Simulation summary

Crystal; Space group; System; Method; Remark; DOS near E_F (about ±0.2 eV) [states/eV per atom]
NiCuAl2(110) surface; Fm-3m, #225; 10.3 Å thin film; DFT-r2SCAN; doubtful; 0.330